Calculated properties

bilayer of SnSSe (Se-Sn-S from the bottom) on SnSSe (S-Sn-Se from the bottom) in AbC AbC stacking, site order: bottom to top, uppercase = anion | optB86b-vdW (remark: not checked against measurements; sensitive to the choice of valence shells) | interlayer spacing d (between the facing atomic planes) 3.021 Å
baddeleyite-type hafnium oxide, niobium-on-hafnium substitution complexed with a silicon-on-hafnium substitution (Nb_Hf–Si_Hf), lowest formation energy configuration for each q | HSE06 (remark: its two charges lie on unlike sites or axes; not checked against measurements) | acceptor level (0/1-) above Ev 4.43 eV | pressure coefficient of the (0/-1) transition level relative to the valence band maximum -20 meV/GPa | linear pressure coefficient of E_CBM − ε(0/-1) 21 meV/GPa
cobalt (P6_3/mmc, No. 194), surface step with line direction [0001] on the (10-10) plane, (6-1-50) vicinal slab, no reconstruction, step height 1 layer, terrace width 13.5 Å, short first interlayer spacing on the terrace, second-lowest-energy step-edge termination (PBEsol), minimum coordination number 5 at Co | LDA on rescaled PBEsol geometries (remark: the same calculation in r2SCAN+rVV10 missed its lab check) | step formation energy E_step per unit cell along the step 1170 meV | step formation energy β per unit length 298.6 meV/Å
elementary step H2O* → OH* + H* over Ru(10-15) in the presence of 1.8 adsorbed PhEt molecules per nm², 1.69 nm² cell, PhEt: ethylbenzene | r²SCAN+rVV10//rev-vdW-DF2 (remark: not checked against measurements) | reaction energy at infinite separation of the adsorbed species -0.99 eV